Calculated properties

Calculations on the (010) surface of Ga3Al2P4Sb (space group Cm) (7.9 Å film) with DFT (PBEsol) (remark: doubtful: the cell isn't fully relaxed) yield a surface energy of 0.79 J m⁻². Calculations on Ge₂Ni₃Pt₃Si₄ (space group Pmm2) with DFT (PBEsol) yield a cell parameter a of 3.290 Å, a lattice parameter b of 3.333 Å and a length of lattice vector c of 14.70 Å. Calculations on Rh₃Sb₄Sr₂(001) (space group Fmmm) (19.9 Å film) with r2SCAN+SOC yield a density of states N(E) averaged over approximately EF ± 0.2 eV of 0.537 states/eV per atom. With r2SCAN+SOC, we obtain for NPtV₃(110) (space group C2/m) (10.6 Å film) a theoretical energy gap of 0.00 eV. Calculations on CuFe₃Sc₂(101̄0) (space group P6₃/mmc) (12.5 Å film) with r2SCAN meta-GGA yield a density of states N(E) averaged over approximately EF ± 0.2 eV of 0.816 states/eV per atom, a DOS spin polarization near EF of -38.71 % and a maximum atom-resolved spin moment of 2.824 Bohr magnetons. Calculations on Al₆Co₃PtRh₂ (space group Amm2) with HSE06 hybrid DFT yield a theoretical energy gap of 0.00 eV. With r2SCAN meta-GGA, we obtain for Sc substituting for Ca (site 1 of 2) in Ca3MnN4 (space group Pmn21) (1 in 12) an energy of substitution of -1.58 eV. Calculations on a neutral Sn vacancy defect (site 1 of 3) in MgO₆Sn₃Zn₂ (space group Cm) (24-atom cell, from the pure elements) with r2SCAN+D3(BJ) yield an E_form of 5.21 eV. With DFT (PBEsol), we obtain for a neutral Cu vacancy defect in CaCu₂Pt₃ (space group P6/mmm) (36-atom cell, from the pure elements) an E_form of 1.09 eV. With HSE06 hybrid DFT, we obtain for the (101) surface of Fe2Ir3Zn (space group P4/mmm) (7.8 Å film) a total magnetic moment per atom of 1.35 μ_B/atom. With DFT (PBEsol), we obtain for CoNi₃Si₄Yb₂ (space group C222) a total magnetic moment per atom of 0.05 μ_B/atom. With DFT (PBEsol), we obtain for a (100)-cut slab of C₂NiSc (about 8 Å thick, with Fe for the outermost Ni) a total magnetic moment per atom of 0.14 μ_B/atom. Calculations on rock-salt GaTe (space group Fm3̄m) with DFT-LDA yield a density of states N(E) averaged over approximately EF ± 0.2 eV of 0.416 states/eV per atom and an average Fermi velocity of 11.00 10⁵ m/s. Calculations on a neutral Sr vacancy in SrZnSb2 (space group I4/mmm) (40-atom cell, from the pure elements) with BLYP (remark: doubtful: it includes the strain energy of another functional's geometry) yield an E_form of 2.37 eV. Calculations on the (10-10) surface of wurtzite InN (space group P63mc) (9.2 Å film) with DFT (PBEsol) yield a theoretical minimum direct band gap of 0.339 eV. In the lab, bulk InN (P63mc) shows a band gap of 0.7 eV (300 K, direct). Calculations on La₄O₉Y₂ (space group P1) with HSE06 hybrid DFT yield a theoretical maximum bandgap in the neighbourhood of the Fermi energy of 5.354 eV and a theoretical gap between the highest occupied and lowest unoccupied levels of 5.354 eV.